DFT results

## tetragonal Ni2ZrGe2 (space group I4/mmm, tetragonal)
DFT-r2SCAN results
lowest optical phonon at the zone centre (negative if imaginary): 110.1 cm⁻¹
resistivity from phonons at 300 K (in the basal plane): 24.39 μΩ cm
resistivity from phonons at 300 K (along c): 13.02 μΩ cm
electron-phonon coupling constant λ: 0.381
electrons' mean free path at 300 K: 6.237 nm